Computed values

Formula	Space group	Case	Method	Remark	Result	experimental value
Ge$_{3}$Si$_{2}$C	#156	-	GFN1-xTB (tight binding)	-	elastic stiffness coefficient c$_{33}$ 165.9 GPa; elastic stiffness coefficient c$_{44}$ 31.03 GPa; ν$_{H}$ 0.402; empirically predicted hardness H$_{V}$ 2.720 GPa; isotropic aggregate V$_{P}$ 5.248 km s⁻¹; transverse elastic wave velocity in the polycrystal 2.127 km s⁻¹	-
Rb$_{2}$HfCl$_{2}$I$_{4}$	#12	uniaxial [100] strain of +0.5%	PBEsol	-	V/N 36.8 Å³ per atom	-
Cs$_{2}$PdCl$_{6}$ (cesium hexachloropalladate)	#225	-	r2SCAN	-	density ρ 3.551 g/cm^3; nearest-neighbor distance averaged over all atoms 2.628 Å; cell parameter a 10.30 Å; first-shell ⟨d⟩ at the Cl site 2.336 Å	a = 10.16 Å (K2PtCl6 type)
Pt$_{4}$S$_{3}$Se$_{5}$	#156	-	r2SCAN+D3(BJ)	-	cell parameter a 3.661 Å; unit-cell parameter c 20.72 Å; density ρ 8.780 g/cm^3; nearest-neighbor distance averaged over all atoms 2.459 Å; shortest S–neighbor distance in the first coordination shell 2.425 Å; distance from sulfur to the furthest atom in its first coordination sphere 2.425 Å	-
Hg$_{3}$TeS$_{2}$	#5	-	TM	doubtful: it includes the strain energy of another functional's geometry	E$_{f}$ -0.12 eV per atom	-
antiperovskite La3InO	Pm-3m	at 1 GPa	HSE06	without LO-TO splitting	top zone-centre optical mode 349 cm⁻¹	-
SnTiGe₂Te₂	P4mm	+1.2% uniaxial strain along [001]	rev-vdW-DF2	-	density of states within about 0.2 eV of the Fermi energy 0.468 states/eV per atom; strain-induced change in total energy 0.706 meV/atom; uniaxial stress (tension positive) 0.787 GPa	-
half-Heusler HfPtGe	-	-	optB88-vdW	-	electron band mass 0.20 m0	-